the asymmetric 50.1° grain boundary (2 -3 0)/(-2 8 -7) (Σ39) in bcc W was studied in LAK + Landauer transport (remark: the same calculation in r2SCAN missed its lab check), where its resistance-area product equals 1.97 fΩ m², its average electron reflection coefficient, incident from the (2 3̄ 0) grain equals 59.0 %, its average electron reflection coefficient, incident from the (2̄ 8 7̄) grain equals 58.4 % and its G/A (Landauer) equals 0.2974 ×10¹⁵ S/m².
Within LAK + Landauer transport, the Ir(fcc)/Ta(bcc, 4 ML)/Ir(fcc) stack in the (111)/(110)/(111) orientation (listed from the bottom up, matched at 6:5:6 surface cells, strained by up to 0.9%, each crystal's close-packed rows turned from the last one's by 19° then 19°, the two leads twinned) (remark: the same calculation in r2SCAN missed its lab check on sharp joins of pure metals; an idealized interface) is found to have a resistance-area product of 1.58 fΩ m², a mean electron reflectance of 74.6 % and a G/A (Landauer) of 0.4722 ×10¹⁵ S/m².
the WSi₂(110)/O/WSi₂(110) contact (C11b leads, 7.1 O atoms/nm²) (listed from the bottom up, close-packed rows parallel) was studied in r²SCAN + Landauer transport (remark: this method missed its lab check on sharp joins of pure metals; an idealized interface; sensitive to the cell, as the crystal has few channels; a lower structure may exist), where its resistance-area product equals 12.0 fΩ m², its mean electron reflectance equals 61.3 % and its G/A (Landauer) equals 0.05099 ×10¹⁵ S/m².
Within LAK + Landauer transport, the Σ13 (320)[001] symmetric tilt grain boundary in rock-salt HfN (remark: the same calculation in r2SCAN missed its lab check on pure metals' clean boundaries) is found to have a resistance-area product of 1.02 fΩ m², a mean electron reflectance of 53.7 % and a G/A (Landauer) of 0.5262 ×10¹⁵ S/m².
Within PBEsol+SOC + Landauer transport, the bcc W(110) / FeB-type TiSi(010) junction (listed from the bottom up, matched at 9:2 surface cells, strained by up to 2.5%, each crystal's close-packed rows turned from the last one's by 4°) (remark: the same calculation in r2SCAN missed its lab check on sharp joins of pure metals; an idealized interface) is found to have a resistance-area product of 5.46 fΩ m², an average reflection probability R for electrons incident from the lower W side of 83.3 %, a R̄ for electrons incident from the upper TiSi of 52.5 % and a G/A (Landauer) of 0.1243 ×10¹⁵ S/m².
Within r²SCAN + Landauer transport, the Σ83 (119)[1-10] symmetric tilt grain boundary in fluorite NiSi2 (remark: this method missed its lab check on pure metals' clean boundaries; may not be converged) is found to have a resistance-area product of 4.30 fΩ m², a mean electron reflectance of 68.9 % and a G/A (Landauer) of 0.1604 ×10¹⁵ S/m².
the bcc Mo(110) / fcc Ir(111) junction (the lowest in energy of 3 small samples, listed from the bottom up, matched at 14:15 surface cells, strained by up to 1.1%, each crystal's close-packed rows turned from the last one's by 11°, with about 25% of the atoms exchanged at random between the two interfacial planes) was studied in LAK + Landauer transport (remark: the same calculation in r2SCAN missed its lab check on sharp joins of pure metals; the mixing is imposed, and needn't be stable), where its resistance-area product equals 1.05 fΩ m², its average reflection probability R for electrons incident from the lower Mo side equals 49.6 %, its mean reflection coefficient for electrons arriving from the top Ir layer equals 69.3 % and its G/A (Landauer) equals 0.5686 ×10¹⁵ S/m².
Within LAK + Landauer transport, the Mo/W₂C/Mo via interface, bcc (110) on both sides, with ≈10 Å of melt-quenched W₂C (the lowest in energy of 3 small samples, listed from the bottom up, close-packed rows parallel) (remark: the same calculation in r2SCAN missed its lab check on sharp joins of pure metals; a learned potential made the glass; the film has reacted with the leads) is found to have a resistance-area product of 2.74 fΩ m², a mean electron reflectance of 75.4 % and a G/A (Landauer) of 0.2749 ×10¹⁵ S/m².